At the r2SCAN+D3(BJ) level, As at the O position (site 3 of 3) in B₂Li₃O₆Sc [P2₁/c, #14] (1/24 substitution) shows a total spin moment per cell of 1 μB and a maximum spin magnetic moment on a single atom of 0.247 μB.